Calculated properties

r2SCAN gives a Zn atom (bonded to 4 O at 1.96 to 2.06 Å) in low-density amorphous structure of InGaZnO4 at 5.53 grams per cubic centimetre (defect-free, melt-quenched sample 6) (remark: such values missed their lab check; a learned potential made the glass) a ⁶⁷Zn C_Q of 22.6 MHz and an EFG tensor asymmetry of 0.54.